Calculated properties

Task: estimate the DFT-HSE06 result for a Si atom (bonded to 2 O at 1.64 to 1.65 Å and 2 Si at 2.39 to 2.41 Å; 1.6 Å from the defect's centre; 1.4 Å into the Si from the interface) at a regular Si-Si bond with added H (charge -1; 1.6 Å into the Si from the interface) in a stack of SiO2/Si(001) (model 2) (remark: one small model of the interface).
Answer: intrinsic-atomic-orbital (IAO) charge of Si (ground state) 0.96 e